First-principles data

We ran transition-state theory on optB88-vdW//r2SCAN+rVV10 on tricarbonyl(1,3-cyclohexadiene)ruthenium adsorbed on amorphous SiO2 with 4.1 OH/nm² (1.45 nm² cell) (remark: not checked against measurements; one patch of a glass that a learned potential made; the slab has a lower form) and found that its Arrhenius activation energy of molecular desorption at 250 °C is 1.06 eV, its common logarithm of k_des in s⁻¹ for the molecularly adsorbed species leaving intact at 150 °C is 6.4, its common logarithm of k_des in s⁻¹ for the molecularly adsorbed species leaving intact at 250 °C is 8.8, its common logarithm of k_des in s⁻¹ for the molecularly adsorbed species leaving intact at 350 °C is 10.4 and its common logarithm of k_des in s⁻¹ for the molecularly adsorbed species leaving intact at 450 °C is 11.6.